Computed values

Compound & Space group & System & Theory & Remark & Result & measured \\
\hline
orthorhombic C2 Hg1 I1 K1 N2 & Cmcm & aluminum-on-mercury substitution (Al$_{Hg}$), 1/6 substitution & HSE06 hybrid DFT & - & calculated maximum gap around the Fermi energy 3.247 eV; calculated E$_{LUMO}$ − E$_{HOMO}$ 0.000 eV & - \\
rhombohedral Al1 Ga1 N5 Sc3 & R3m & phosphorus-on-nitrogen substitution (P$_{N}$) (site 4 of 5), 1/20 substitution & DD-RSH-CAM & - & calculated maximum gap around the Fermi energy 1.581 eV; calculated E$_{LUMO}$ − E$_{HOMO}$ 1.581 eV & - \\
orthorhombic nickel monosilicide & Pnma & - & DFT (PBEsol) & - & heat of formation -0.59 eV atom⁻¹ & formation enthalpy = -89.6 kJ/mol (298 K) \\
hexagonal Pd2 Sn1 Y1 & P6$_{3}$/mmc & neutral tin-on-yttrium antisite defect (Sn$_{Y}$), 32-atom supercell & r2SCAN meta-GGA & - & avg. 1NN radial relaxation around the defect (+ outward, − inward) -0.051 angstrom; displacement d$_{max}$ of the most displaced host atom 0.132 angstrom & - \\
orthorhombic Ag1 Cu1 Ru6 Ti8 & Fmm2 & - & PET-OMat-S (machine-learned potential) & - & aggregate shear-wave velocity V$_{S}$ 3.003 km s⁻¹; elastic-constant Debye temperature T$_{D}$ 406.8 K & - \\
CdHg2Se3 & Cc & - & DFT (PBEsol) & - & modulus of rigidity (Hill average) 14.53 GPa; Hill-averaged Young's modulus 39.87 GPa; isotropic Poisson ratio (VRH) 0.371 & - \\
CaNi2Ga2 & I4/mmm & (100) surface, 4.1 Å film & DFT-LDA & - & work function 3.07 eV & - \\
orthorhombic Fe1 Pt3 V2(010) surface & Cmmm & film 5.7 angstroms in thickness & HSE06 hybrid DFT & not the ground state; doubtful & work function 4.45 eV & - \\
monoclinic F4 O2 Os1 Rb2 & C2/m & neutral vacancy on the fluorine sublattice (V$_{F}$), 36-atom supercell & HSE06 hybrid DFT & - & calculated maximum gap around the Fermi energy 1.296 eV; calculated E$_{LUMO}$ − E$_{HOMO}$ 1.210 eV; total magnetic moment per cell 1 Bohr magnetons; largest local spin magnetic moment μ$_{spin}$ 0.430 Bohr magnetons & - \\
orthorhombic zinc metasilicate & Ibam & bismuth-on-silicon substitution (Bi$_{Si}$), 1/8 substitution & v2-sregTM & - & calculated maximum gap around the Fermi energy 2.482 eV; calculated E$_{LUMO}$ − E$_{HOMO}$ 0.560 eV & - \\
La2AsTe & R3m & - & r2SCAN meta-GGA & - & electronic density of states near the Fermi level (within about 0.4 eV) 0.509 states/eV per atom & - \\
rhombohedral Cu3 Nb1 Se3 Te1 & R3m & neutral selenium-on-tellurium antisite defect (Se$_{Te}$), 32-atom host supercell, chemical potentials taken from the elemental phases & HSE06 hybrid DFT & doubtful: it includes the strain energy of another functional's geometry & formation energy -0.51 eV & - \\
V2Ni13 & P-1 & neutral Ni vacancy (site 4 of 7), 30-atom cell & DFT (PBEsol) & - & avg. 1NN radial relaxation around the defect (+ outward, − inward) -0.038 angstrom; displacement d$_{max}$ of the most displaced host atom 0.061 angstrom & - \\
hexagonal As1 B2 Nb4 Sn1 & P$\bar{6}$m2 & molybdenum-on-niobium substitution (Mo$_{Nb}$) (site 1 of 2), 1/16 substitution & r2SCAN+SOC & - & electronic density of states near the Fermi level (within about 0.4 eV) 0.337 states/eV per atom & - \\
cubic Cl6 Rb2 Re1(111) surface & Fm$\bar{3}$m & film 23.0 angstroms in thickness & DFT (PBEsol) & not the ground state & net magnetization 0.33 μB/atom & - \\
tetragonal Cu1 La1 Pd1 Sn2(100) surface & P4/nmm & film 6.7 angstroms in thickness & r2SCAN+rVV10 & - & electronic density of states near the Fermi level (within about 0.2 eV) 0.741 states/eV per atom & - \\
orthorhombic Ni1 Pd1 Te1(010) surface & Pnma & film 3.7 angstroms in thickness & HSE06 hybrid DFT & - & IP 4.94 eV & - \\
orthorhombic Ba1 Ca1 S4 Sr2 & Cmmm & - & r2SCAN meta-GGA & - & harmonic mean of the directional hole effective masses 0.570 m_0; modulus of rigidity (Hill average) 33.22 GPa; Hill-averaged Young's modulus 82.14 GPa; mixing enthalpy with respect to Cmmm Sr$_{3}$CaS$_{4}$ and Cmmm Ba$_{3}$CaS$_{4}$ -1.915 meV per atom; isotropic Poisson ratio (VRH) 0.236; polycrystalline longitudinal sound velocity 5.175 km s⁻¹ & - \\
LaYBi & I4/mmm & (001) surface, 8.9 Å film & SOGGA & - & work function 2.71 eV & - \\
monoclinic F1 In1 O3 Se1(010) surface & P2$_{1}$/m & film 10.2 angstroms in thickness & TM & - & electron affinity (EA) 4.07 eV & - \\
cubic Li1 Ru1 Si1 Ta1 & F$\bar{4}$3m & neutral silicon-on-ruthenium antisite defect (Si$_{Ru}$), 32-atom supercell & TPSS & doubtful & total magnetic moment per cell 0.213 Bohr magnetons; largest local spin magnetic moment μ$_{spin}$ 0.022 Bohr magnetons & - \\
cubic lithium oxide & Fm$\bar{3}$m & germanium-on-oxygen substitution (Ge$_{O}$), 1/16 substitution & DFT (PBEsol) & - & total magnetic moment per cell 2 Bohr magnetons & - \\
triclinic F16 La3 Na3 O2 Sr3 & P1 & dopants far apart & HISS & - & calculated E$_{LUMO}$ − E$_{HOMO}$ 4.849 eV; total magnetic moment per cell 2 Bohr magnetons; largest local spin magnetic moment μ$_{spin}$ 0.920 Bohr magnetons & - \\
Zr6NO & R32 & S substituting for O, 1 in 4 & DFT-LDA & doubtful: it includes the strain energy of another functional's geometry & energy of substitution 2.88 eV & - \\
monoclinic Al1 La2 Si1 & P2$_{1}$/m & - & HSE06 hybrid DFT & doubtful: it includes the strain energy of another functional's geometry & heat of formation -0.69 eV atom⁻¹ & - \\
BaCrS3 & P63/mmc & Sb substituting for Cr, 1 in 6 & DFT-LDA & - & electronic density of states near the Fermi level (within about 0.4 eV) 0.427 states/eV per atom; near-E$_{F}$ spin polarization 66.63 %; total magnetic moment per cell 8.994 Bohr magnetons; largest local spin magnetic moment μ$_{spin}$ 1.922 Bohr magnetons & - \\
monoclinic Fe2 Ni1 Pt2 Si2 & Cm & - & SevenNet-0 (machine-learned potential) & doubtful: the cell and its end members may not have kept one structure & mixing enthalpy with respect to C2/m Pt$_{2}$Ni$_{3}$Si$_{2}$ and C2/m Pt$_{2}$Fe$_{3}$Si$_{2}$ 15.50 meV per atom & - \\
cubic Ni1 Sn2 & Fm$\bar{3}$m & neutral tin self-interstitial (Sn$_{i}$), 24-site supercell, μ_Sn at the Sn-rich limit & DFT (PBEsol) & doubtful & formation energy 3.76 eV & - \\
orthorhombic Ba3 Cu1 Ir2 Rh3 Sn6 & F222 & - & DFT (PBEsol) & doubtful: it relaxed to a cell whose proportions differ from the given one's by over 8% & cell volume per atom 23.5 A^3/atom & - \\
rhombohedral Fe4 Mn1(0001) surface & R$\bar{3}$m & film 4.0 angstroms in thickness & HSE06 hybrid DFT & doubtful: it includes the strain energy of another functional's geometry & E$_{surf}$ 2.22 J m-2 & - \\
trigonal Nb1 Te4 W1 & P$\bar{3}$m1 & indium-on-tungsten substitution (In$_{W}$), 1/6 substitution & HSE03 & - & electronic density of states near the Fermi level (within about 0.4 eV) 0.574 states/eV per atom & - \\
cubic Te1 Ti3(111) surface & Pm$\bar{3}$m & film 9.4 angstroms in thickness & r2SCAN meta-GGA & - & E$_{surf}$ 1.30 J m-2 & - \\